Nb4MoGe3 (I4/mcm), (101) surface, 9.0 Å film by HISS → work function Φ 4.14 eV